| Compound | Symmetry | Case | Theory | Remark | Result |
|---|---|---|---|---|---|
| wurtzite GaN | P63mc, No. 186 | (S_N + V_N) complex, charge 0, Cs symmetry, atom: the defect's S, with 4 Ga as neighbours | r2SCAN meta-GGA | the structure may be metastable in r2SCAN | on-site force constant (stiffest axis, with all other atoms held) 15.2 eV/Å²; on-site force constant (middle axis, with all other atoms held) 14.6 eV/Å²; on-site force constant (softest axis, with all other atoms held) 12.8 eV/Å² |
| amorphous Ti38B25N37 with one Ti atom replaced by Ge | - | averaged over the different sites | r2SCAN meta-GGA | a learned potential made the glass | Bader charge of Ge 0.51 e; Bader volume of Ge 16.1 Å³; magnetic moment of Ge 0 μB; distance from Ge to its nearest atom 1.96 Å |
| a-In-Zn-O (cation ratio In:Zn = 1:5) | - | O atom (neighbours Zn at 1.97 Å (which has 4 O), Zn at 1.98 Å (4 O), Zn at 2.00 Å (3 O), In at 2.14 Å (5 O); 3.66 Å from the defect) at an O vacancy (charge 0; the missing O was bonded to 1 In and 3 Zn; nearest metals Zn at 1.6 Å, Zn at 1.7 Å, In at 2.2 Å, Zn at 2.6 Å and Zn at 3.1 Å), spectral broadening 1 eV, measured ZnO peak used as the energy calibration standard | r2SCAN with a full core hole | not checked against measurements; a learned potential made the glass | peak cross-section of the O K-edge absorption (1st of 4 peaks) 0.80 Mb; peak cross-section of the O K-edge absorption (2nd of 4 peaks) 0.89 Mb; peak cross-section of the O K-edge absorption (3rd of 4 peaks) 0.54 Mb; peak cross-section of the O K-edge absorption (4th of 4 peaks) 0.58 Mb |
| 3C-GaP | - | interstitial Au (Au_i) diffusion, path: the lowest for long-range travel, charge +1 | HSE06 hybrid DFT | not checked against measurements | migration barrier 0.48 eV |